Calculated properties

[r2SCAN+D3(BJ)-ATM+SOC] orthorhombic InBPAs in Pmm2: electronic DOS in a window of about ±0.4 eV centered on the Fermi energy = 0.059 states/eV per atom